DFT results

Formula & Space group & Case & Functional & Remark & Result \\
\hline
MgO & Fm-3m & vacancy of Mg next to interstitial H, charge +1, spin 1, about Cs symmetry & HSE06 & HSE06, which gave the structure, may spread the hole too far & summed spin population Σρ(H) 0.00 electrons; summed spin population Σρ(Mg) -0.04 electrons; summed spin population Σρ(O) 2.04 electrons \\
clean Cu(111) & - & reaction HfCp(NMe2)3 → Hf(C5H5)(NMe2)2* + NMe2* (HfCp(NMe2)3 = (cyclopentadienyl)tris(dimethylamido)hafnium) at a full inhibitor layer of diethyl sulfide (bound by Et2S → C4H9S* + ½ H2; 2.7 per nm²), less one molecule per cell,, supercell area 1.48 nm², p_gas = 10 Pa & transition-state theory on r2SCAN+rVV10 & not checked against measurements; an unconfirmed saddle; the inhibitors move aside, over an unknown barrier; the product can fall back, so it assumes a further step that takes 1 s; with estimated vibrations & log10 of the net rate per site in s⁻¹ at 150 °C, ignoring competing reactions -17.5; log10 of the net rate per site in s⁻¹ at 250 °C, ignoring competing reactions -17.5; log10 of the net rate per site in s⁻¹ at 350 °C, ignoring competing reactions -17.4 \\
neon–palladium neutral-atom pair in isolation & - & lowest state found, referenced to the free atoms & scalar-relativistic ωB97M-V & not checked against measurements & V(r = 1.8 Å) 1.906 eV; V(r = 2 Å) 0.800 eV; V(r = 2.2 Å) 0.340 eV; V(r = 2.4 Å) 0.141 eV; V(r = 2.6 Å) 0.053 eV \\
Zn(C₂H₅)F_ads on rhodium (111) & - & - & rev-vdW-DF2 & this method missed its lab check on binding energies; some starts fell apart, so it may be short-lived & harmonic-oscillator adsorption free energy at 10 Pa, 200 °C -0.11 eV; harmonic-oscillator adsorption free energy at 10 Pa, 300 °C 0.13 eV; harmonic-oscillator adsorption free energy at 10 Pa, 400 °C 0.37 eV \\
clean Cu(111) vs. SiOCH modelled as methylated a-SiO₂ with 2.8 Si-CH₃/nm² and 1.4 OH/nm² & - & initial uptake of dicarbonyl(cyclopentadienyl)(ethyl)ruthenium after the inhibitor (dimethylamino)trimethylsilane (100 Pa; a full layer wherever it stays), 10 Pa precursor partial pressure & transition-state theory on rev-vdW-DF2//r2SCAN+rVV10 (no better than guessing on published processes) & this method missed its lab check on sticking probabilities; first steps on ideal surfaces, not a film's selectivity; one patch of a glass that a learned potential made; the limits are for a further step that takes 1 s or no time; the slab may have a lower form; this approach missed its lab check on selectivity; uptake on Cu(111) may be too low & minimum log10 ratio of the uptake rate on Cu(111) to that on SiOCH at 150 °C 8.8; minimum log10 ratio of the uptake rate on Cu(111) to that on SiOCH at 250 °C 6.7; minimum log10 ratio of the uptake rate on Cu(111) to that on SiOCH at 350 °C 4.9; upper limit of log10 of the uptake rate on Cu(111) over that on SiOCH at 150 °C 15.1; upper limit of log10 of the uptake rate on Cu(111) over that on SiOCH at 250 °C 11.8; upper limit of log10 of the uptake rate on Cu(111) over that on SiOCH at 350 °C 9.8 \\
the gas-phase dissociative ionization e⁻ + BHF2 → BHF⁺ + F + 2 e⁻ & - & - & PBE0-D3(BJ)//ωB97X-D3(BJ) & not checked against measurements & reaction threshold energy from thermochemistry at 0 K 15.33 eV \\
gaseous Hf(NCO)2 & - & name: bis(isocyanato)hafnium & ωB97M-V//ωB97X-D3(BJ) & - & electronic energy of the triplet state with respect to the singlet state 0.66 eV \\
aqueous cleavage of the Si-Si bond of SiH-Si under the dimer of a nine-atom cage cut from Si(100) and capped with H (a cluster model of silicon) by water & - & model with 3 extra explicit waters, reacting directly in pure water without forming an adduct & LC-ωPBE-D3(BJ)/SMD//B3LYP-D4 & this method missed its lab check; the change with temperature is unreliable & lg(k/s⁻¹) per bond from Eyring theory in pure H2O at 80 °C -9.3; lg(k/s⁻¹) per bond from Eyring theory in pure H2O at 160 °C -6.8 \\
amorphous Si2N2O with 1.7 NH2, 3.4 OH and 3.4 NH per nm² & - & etch step (*NH)2(*O)Si(OH) + HF(g) → (*NH)(*O)SiF(OH) + *NH2 (HF breaking the Si-N back bond), at the Si that starts bonded to O at 1.62, O at 1.66, N at 1.70 and N at 1.73 Å, whose 1.73 Å bond breaks, 1.18 nm² cell & r2SCAN+rVV10 & one patch of a glass that a learned potential made; one site of one small amorphous model; the surface is metastable, as it has a lower form & partial atomic charge (Hirshfeld) of the reacting Si in the transition structure 0.53 e; partial atomic charge (Hirshfeld) of the reacting F in the transition structure -0.35 e; partial atomic charge (Hirshfeld) of the reacting H in the transition structure 0.10 e \\
2H-MoSe₂ & P6₃/mmc & zinc at an interstitial site, μi = μi(pure element) for every species & HSE06 & a lower state may be missing; not checked against measurements & midgap formation energy 1.73 eV; equilibrium charge state for a mid-gap Fermi level 1 e; formation energy at the VBM for charge state +2 0.51 eV; formation energy at the VBM for charge state +1 1.02 eV; formation energy at the VBM for charge state 0 1.83 eV \\
tetragonal Ta₂Si & I4/mcm & - & PBEsol & not checked against measurements & EPC constant λ 0.353; transport electron-phonon coupling constant λtr along a 0.370; transport electron-phonon coupling constant λtr along c 0.376; ω_log 14.9 meV \\
a rearranged form of amorphous Al2O3 with F, after adsorbing 1.8 HF per nm² & - & 1.11 nm² cell & RPBE//r2SCAN+rVV10 & a rebuilt layer, which a real surface needn't reach; one patch of a glass that a learned potential made & modification-induced vacuum level shift, measured against the potential deep inside the slab -0.33 eV \\
α-cristobalite SiO₂(101) with 4.9 Q³ silanols/nm² & - & C atom (in a molecule with no bond to the surface; bonded to 2 H and 2 C; one of 2 alike) of intact adsorbed 3-hexyne, coverage = 0.61/nm2 & r2SCAN ΔSCF on r2SCAN+rVV10 geometries & not checked against measurements & core-level C 1s binding-energy shift (relative to C bonded to 2 H and 2 C in gaseous hexyne) -0.31 eV; initial-state part of the C 1s shift (relative to C bonded to 2 H and 2 C in gaseous hexyne) 0.39 eV; final-state (screening) part of the C 1s shift (relative to C bonded to 2 H and 2 C in gaseous hexyne) -0.70 eV \\
magnesium–chlorine neutral-atom pair in isolation & - & lowest-energy electronic solution found, interaction potential in units of the bare nucleus–nucleus Coulomb energy & scalar-relativistic r2SCAN & not checked against measurements & V(r)/[Z₁Z₂e²/(4πε₀r)] at a separation of 0.9 Å 0.0248; V(r)/[Z₁Z₂e²/(4πε₀r)] at a separation of 1 Å 0.0191; V(r)/[Z₁Z₂e²/(4πε₀r)] at a separation of 1.1 Å 0.0147; V(r)/[Z₁Z₂e²/(4πε₀r)] at a separation of 1.2 Å 0.0109; V(r)/[Z₁Z₂e²/(4πε₀r)] at a separation of 1.3 Å 0.00758; V(r)/[Z₁Z₂e²/(4πε₀r)] at a separation of 1.4 Å 0.00482 \\
amorphous In-Ga-Zn oxide (In:Ga:Zn = 5:1:3) & - & Ga atom (bonded to 4 O at 1.83 to 1.87 Å), defect-free, quenched sample 1 & r2SCAN with semicore states & such values missed their lab check; a learned potential made the glass & NQCC C_Q for Ga-71 18.7 MHz \\
tetragonal ScCu₂Si₂ & I4/mmm & J ∥ [11̄0] on (111), single crystal, Fuchs-Sondheimer-type diffuse surfaces with p = 0 & r2SCAN + a Boltzmann size-effect model & not checked against measurements; its bulk resistivity comes from a calculation that missed its lab check & thin-film resistivity at 295 K and 5 nm thickness 22.8 μΩ-cm; thin-film resistivity at 295 K and 10 nm thickness 16.3 μΩ-cm; thin-film resistivity at 295 K and 20 nm thickness 12.8 μΩ-cm \\